DFT results

We ran CCSD(T)//ωB97X-D3(BJ) on the unimolecular decomposition of C2H5I(g) to CH2ICH2(g) and H(g) (parent molecule: iodoethane) (remark: not checked against measurements) and found that its BDE(0 K) is 4.08 eV. When the unimolecular decomposition of HCS(g) to CS(g) and H(g) is calculated with PBE0-D3(BJ)//ωB97X-D3(BJ) (remark: not checked against measurements), the BDE(0 K) is 2.38 eV. When the gas-phase dissociation SO2F → SO2 + F is calculated with CCSD(T)//ωB97X-D3(BJ) (remark: not checked against measurements), the BDE(0 K) is 1.70 eV. When the gas-phase dissociation nPrNH2 → C2H5 + CH2NH2 (parent molecule: propylamine) is calculated with B2GP-PLYP-D3(BJ)//ωB97X-D3(BJ) (remark: not checked against measurements), the BDE(0 K) is 3.31 eV. When the unimolecular decomposition of WF5Cl(g) to WF4Cl(g) and F(g) is calculated with ωB97M-V//ωB97X-D3(BJ) (remark: not checked against measurements), the BDE(0 K) is 4.53 eV. We ran ωB97M-V//ωB97X-D3(BJ) on the gas-phase dissociation SiCl2(OEt) → SiCl2 + OEt (remark: not checked against measurements; a structure keeps a stray imaginary mode) and found that its BDE(0 K) is 2.83 eV. We ran B2GP-PLYP-D3(BJ)//ωB97X-D3(BJ) on the gas-phase dissociation Si(NEtMe)(OMe)2 → Si(NEtMe)(OMe) + OCH3 (remark: not checked against measurements) and found that its BDE(0 K) is 2.79 eV. We ran B2GP-PLYP-D3(BJ)//ωB97X-D3(BJ) on the gas-phase dissociation Sn(CH2tBu)Cl3 → Sn(CH2tBu)Cl2 + Cl (remark: not checked against measurements) and found that its BDE(0 K) is 3.70 eV. We ran PBE0-D3(BJ)//ωB97X-D3(BJ) on the unimolecular decomposition of PtI2(g) to PtI(g) and I(g) (remark: not checked against measurements; includes a large, rough spin-orbit shift) and found that its BDE(0 K) is 2.68 eV. We ran PBE0-D3(BJ)//ωB97X-D3(BJ) on the gas-phase dissociation SnMe(NMe2) → Sn(NMe2) + CH3 (remark: not checked against measurements) and found that its BDE(0 K) is 2.38 eV. When the gas-phase dissociation Hf(CF3)(OMe)3 → Hf(CF3)(OMe)2 + OCH3 is calculated with B2GP-PLYP-D3(BJ)//ωB97X-D3(BJ) (remark: not checked against measurements), the BDE(0 K) is 5.54 eV. When the unimolecular decomposition of AlF2(NH2)(g) to AlF(NH2)(g) and F(g) is calculated with PBE0-D3(BJ)//ωB97X-D3(BJ) (remark: not checked against measurements), the BDE(0 K) is 6.51 eV. We ran B2GP-PLYP-D3(BJ)//ωB97X-D3(BJ) on the gas-phase dissociation HfH(NMe2) → Hf(NMe2) + H (remark: not checked against measurements; the spin-orbit correction may lower a closed shell slightly too much) and found that its BDE(0 K) is 2.84 eV. When the reaction FeF2(CO)2(g) → FeF2(CO)(g) + CO(g) is calculated with r²SCAN-D4//ωB97X-D3(BJ) (remark: not checked against measurements), the BDE(0 K) is 0.72 eV. When the unimolecular decomposition of SiFBr3(g) to SiFBr2(g) and Br(g) is calculated with r²SCAN-D4//ωB97X-D3(BJ) (remark: not checked against measurements), the BDE(0 K) is 3.84 eV. We ran B2GP-PLYP-D3(BJ)//ωB97X-D3(BJ) on the gas-phase dissociation TeCl(NEtMe) → Te(NEtMe) + Cl (remark: not checked against measurements) and found that its BDE(0 K) is 2.67 eV.